Computed values

We ran LAK on oxygen vacancy defect in an amorphous Al2O3 capacitor with top and bottom TaN(001) electrodes and 4.8 more oxygen atoms per nm² (interface 1, a-Al2O3 side, 7.8 Å from the electrode's surface plane, site bonded to 3 Al, 8.0×10¹³ /cm²) (remark: one site in one model; includes a wider rearrangement of the stack; a lone defect's would differ; not checked against measurements) and found that its defect formation energy, E_F set by the metal electrode, μ from the total energy of the O2 molecule is 6.34 eV, its O scavenging energy with the electrode interior taking up this site's O interstitially (negative = energy gain) is 4.88 eV and its reaction energy for moving this site's oxygen atom to the nearer interface (negative = exothermic) is 3.38 eV.
When Nb_Hf in a stack of (010)-oriented m-HfO2 between (001)-oriented TiN electrodes (in the m-HfO2 dielectric, 3.1 Å from the terminating plane of the electrode at interface 1, first shell of 7 O, density per area 9.4×10¹³ cm⁻²) is calculated with DFT-HSE06 (remark: one site in one model; includes another atom's leaving its site; includes a wider rearrangement of the stack; a hybrid's energy for a metal is a doubtful reference; not checked against measurements), the formation energy at the electrode's Fermi level (against bcc Nb and hcp Hf) is 2.93 eV.
We ran DFT-PBEsol on interstitial H in a stack of amorphous HfO2 between W(110) electrodes (1.6 Å from the electrode's outer plane at interface 1, 8.8×10¹³ per cm²) (remark: one site in one model; not checked against measurements) and found that its defect formation energy, E_F set by the metal electrode, μ from the total energy of the H2 molecule is -0.81 eV.
When an O vacancy in a stack of monoclinic ZrO2(010) between TiN(001) electrodes with 5.5 more O per nm² (7.1 Å from the electrode's outer plane at interface 2, in the monoclinic ZrO2, at a site bonded to 4 Zr, 9.2×10¹³ per cm²) is calculated with DFT-r2SCAN (remark: one site in one model; not checked against measurements), the defect formation energy, E_F set by the metal electrode, μ from the total energy of the O2 molecule is 6.34 eV, the E_scav of this O onto an interior N site of the electrode, that N pushed towards or into the interface (negative = favourable) is 5.48 eV, the gettering energy of this site's O at pre-existing N vacancies in the electrode (negative = favorable) is 1.49 eV and the reaction energy for moving this site's oxygen atom to the nearer interface (negative = exothermic) is 4.48 eV.
We ran LAK on N interstitial in a TaN(001)/monoclinic HfO2(001)/TaN(001) stack (2.2 Å from the terminating plane of the electrode at interface 1, density per area 7.5×10¹³ cm⁻²) (remark: one site in one model; includes another atom's leaving its site; includes a wider rearrangement of the stack; not checked against measurements) and found that its defect formation energy, E_F set by the metal electrode, μ from the total energy of the N2 molecule is -3.29 eV.
We ran DFT-r2SCAN on V_O in an o-phase Hf0.5Zr0.5O2 MIM capacitor (TiN(111) electrodes, 5.6 added O per nm²) (interface #2, 1.3 Å from the electrode's outermost atomic layer, first shell of 3 Ti and 1 Zr, 6.3×10¹³/cm²) (remark: one site in one model; not checked against measurements) and found that its defect formation energy, E_F set by the metal electrode, μ from the total energy of the O2 molecule is 5.76 eV, its O scavenging energy with the electrode interior taking up this site's O interstitially (negative = energy gain) is 6.90 eV, its gettering energy of this site's O at pre-existing N vacancies in the electrode (negative = favorable) is 0.83 eV and its reaction energy for moving this site's oxygen atom to the nearer interface (negative = exothermic) is 1.94 eV.
We ran DFT-PBEsol on interstitial O in a stack of amorphous Ta2O5 sandwiched between TiN(001) electrodes (1.9 Å from the terminating plane of the electrode at interface 1, density per area 8.6×10¹³ cm⁻²) (remark: one site in one model; the defect moves or rebonds away from this site; not checked against measurements) and found that its defect formation energy, E_F set by the metal electrode, μ from the total energy of the O2 molecule is -3.03 eV.
We ran DFT-HSE06 on oxygen vacancy in a metal-insulator-metal structure with amorphous Al2O3 and Pt(111) electrodes (interface 1, a-Al2O3 side, 7.5 Å from the electrode's surface plane, site bonded to 3 Al, 9.9×10¹³ /cm²) (remark: one site in one model; includes another atom's leaving its site; includes a wider rearrangement of the stack; a lone defect's would differ; run without spin; not checked against measurements) and found that its defect formation energy, E_F set by the metal electrode, μ from the total energy of the O2 molecule is 2.95 eV, its O scavenging energy with the electrode interior taking up this site's O interstitially (negative = energy gain) is 3.79 eV and its reaction energy for moving this site's oxygen atom to the nearer interface (negative = exothermic) is 2.14 eV.
When oxygen vacancy in a metal-insulator-metal structure with amorphous Al2O3 and W(110) electrodes (interface #1, 1.4 Å from the electrode's outermost atomic layer, first shell of 1 Al and 3 W, 8.8×10¹³/cm²) is calculated with LAK (remark: one site in one model; not checked against measurements), the defect formation energy, E_F set by the metal electrode, μ from the total energy of the O2 molecule is 4.48 eV and the O scavenging energy with the electrode interior taking up this site's O interstitially (negative = energy gain) is 5.22 eV.
When interstitial F in a stack of amorphous HfO2 and amorphous SiO2 between TiN(001) electrodes with 1.7 more O per nm² (1.8 Å from the electrode's outer plane at interface 1 (with the amorphous HfO2), 8.6×10¹³ per cm²) is calculated with LAK (remark: one site in one model; includes a wider rearrangement of the stack; not checked against measurements), the defect formation energy, E_F set by the metal electrode, μ from the total energy of the F2 molecule is -3.64 eV.
When interstitial H in a stack of orthorhombic Hf0.5Zr0.5O2 between W(001) electrodes with 6.0 more O per nm² (0.9 Å from the electrode's outer plane at interface 2, 7.5×10¹³ per cm²) is calculated with LAK (remark: one site in one model; not checked against measurements), the defect formation energy, E_F set by the metal electrode, μ from the total energy of the H2 molecule is -0.18 eV.
When La substituting for Si in a stack of amorphous SiO2 sandwiched between Ru(0001) electrodes, with 1.1 nm⁻² of excess O (interface 1, a-SiO2 side, 9.6 Å from the electrode's surface plane, site bonded to 4 O, 10.5×10¹³ /cm²) is calculated with DFT-HSE06 (remark: one site in one model; a lone defect's would differ; includes a false magnetism of the electrode; far spins add noise; a hybrid's energy for a metal is a doubtful reference; not checked against measurements), the formation energy at the electrode's Fermi level (against double hcp La and Si) is 2.06 eV.